Simulation summary

1. Mg$_2$Rh$_5$SiB$_2$ (space group P4/mbm): DFT-r2SCAN field gradient Vzz (Mg) 0.76 ×10²¹ V/m², field gradient's asymmetry (Mg) 0.56, quadrupole coupling size (Mg) 3.67 MHz, highest NQR line (Mg) 1.04 MHz, field gradient Vzz (Si) 3.49 ×10²¹ V/m², field gradient's asymmetry (Si) 0.00
2. La2PtAl6 (space group P-3m1): DFT-r2SCAN field gradient Vzz (La) 3.52 ×10²¹ V/m², field gradient's asymmetry (La) 0.00, quadrupole coupling size (La) 17.5 MHz, highest NQR line (La) 3.75 MHz, field gradient Vzz (Al) -1.86 ×10²¹ V/m², field gradient's asymmetry (Al) 0.50
3. FrCoO$_2$ (space group Cmcm): r2SCAN+U field gradient Vzz (Fr) 17.2 ×10²¹ V/m², field gradient's asymmetry (Fr) 0.22, field gradient Vzz (Co) 17.4 ×10²¹ V/m², field gradient's asymmetry (Co) 0.15, quadrupole coupling size (Co) 176 MHz, highest NQR line (Co) 37.7 MHz
4. Tc2C (space group P63/mmc): DFT-r2SCAN field gradient Vzz (Tc) -5.57 ×10²¹ V/m², field gradient's asymmetry (Tc) 0.00, quadrupole coupling size (Tc) 17.4 MHz, highest NQR line (Tc) 2.89 MHz, field gradient Vzz (C) -0.19 ×10²¹ V/m², field gradient's asymmetry (C) 0.00
5. Y$_4$Bi$_3$Se (space group Cmmm): r2SCAN+rVV10 field gradient Vzz (Se) 2.37 ×10²¹ V/m², field gradient's asymmetry (Se) 0.11
6. La6SbO12 (space group R-3): DFT-r2SCAN field gradient Vzz (La) -12.4 ×10²¹ V/m², field gradient's asymmetry (La) 0.78, quadrupole coupling size (La) 61.5 MHz, highest NQR line (La) 12.3 MHz, field gradient Vzz (Sb) 5.44 ×10²¹ V/m², field gradient's asymmetry (Sb) 0.00
7. Rb$_3$Y$_3$HfS$_8$ (space group R$\bar{3}$m): r2SCAN+rVV10 field gradient Vzz (Hf) 2.59 ×10²¹ V/m², field gradient's asymmetry (Hf) 0.00, quadrupole coupling size (Hf) 211 MHz, highest NQR line (Hf) 45.3 MHz
8. Y3HfSb4 (space group P2/c): r2SCAN+rVV10 field gradient Vzz (Hf) 1.57 ×10²¹ V/m², field gradient's asymmetry (Hf) 0.07, quadrupole coupling size (Hf) 128 MHz, highest NQR line (Hf) 27.4 MHz